First-principles data

Co8NiAg [P3m1], +1% biaxial strain in the (11-20) plane by DFT (PBEsol) -> near-Fermi-level density of states (DOS, window half-width ≈ 0.2 eV) 0.817 states/eV per atom, near-EF spin polarization -61.37 %, largest atomic spin magnetic moment 1.676 μ_B, strain-induced change in total energy 2.397 meV per atom, average in-plane stress (tensile positive) 3.615 GPa
Sn3Si4C3 [R3m] by DFT (r2SCAN) (remark: doubtful) -> near-Fermi-level density of states (DOS, window half-width ≈ 0.2 eV) 0.137 states/eV per atom
NbB [I41/amd], at 10 GPa by DFT (r2SCAN) -> near-Fermi-level density of states (DOS, window half-width ≈ 0.2 eV) 0.248 states/eV per atom
TiSi [P4/mmm], on the lattice of TiAl by SCAN (remark: doubtful) -> near-Fermi-level density of states (DOS, window half-width ≈ 0.2 eV) 0.588 states/eV per atom